Calculated properties

Al3In2P4As [R3m] / PET-OMat-S+D3(BJ) (machine-learned potential) / min. optical phonon freq. at Γ (imag. as negative): 41.11 cm-1
Ti2SrBaTe6 [P-6m2] / PW91 (remark: doubtful: it includes the strain energy of another functional's geometry) / formation energy: -1.02 eV per atom
CuNiCo [P3m1], (11-20) surface, film 4.9 angstroms in thickness / PBE (remark: doubtful: it includes the strain energy of another functional's geometry) / surface energy: 2.52 J m⁻²
Zn4MgSeTe4 [Imm2] / PBEsol / direction-averaged hole mass mh (harmonic mean): 0.232 m0
Si2CGe [Pmm2], P_Si (next to 2 C), 1-in-16 replacement / PBE / density of states N(E) averaged over approximately EF ± 0.4 eV: 0.137 states/eV per atom
CoCuYP2 [I-4m2], (100) surface, film 5.8 angstroms in thickness / PBEsol / density of states N(E) averaged over approximately EF ± 0.2 eV: 0.728 states/eV per atom
Zn3HgMgS5 [Cm], neutral Mg_Zn (site 2 of 3), 30-atom simulation cell, with respect to the elemental phases / PBE (remark: doubtful: it includes the strain energy of another functional's geometry) / formation energy: -1.12 eV
ordered Mg0.5Zn0.5O [Cm], Cu_Zn (site 2 of 3), 1-in-9 replacement / PBEsol / calculated max. energy gap near EF: 1.032 eV / calculated highest occupied to lowest unoccupied eigenvalue gap: 0.000 eV [experimental value: Mg0.5Zn0.5O (alloy): band gap = 4.5 eV (film, metastable solid solution)]